First-principles data

According to r²SCAN, a Ga atom (bonded to 4 O; 3.64 Å from the defect) at interstitial H (charge -1; as H on metal; nearest metals Zn at 1.6 Å, Zn at 1.7 Å, In at 2.3 Å, Ga at 3.3 Å and Zn at 3.5 Å) in a-InGaZnO$_4$ (low density, 5.53 g/cc) (remark: such values missed their lab check; a learned potential made the glass; usually not the lowest form at this charge) has a ⁷¹Ga quadrupolar coupling constant C_Q of 14.5 MHz and a quadrupolar asymmetry of 0.67.